Li$_{3}$Mg$_{2}$Cu$_{3}$Ge$_{2}$Si (No. 44) by r²SCAN+rVV10, from the optical spectrum -> Drude plasma frequency 5.66 eV
(0001) RbCoMn$_{2}$O$_{6}$ surface (No. 162) by r²SCAN+U -> ionisation energy 3.40 eV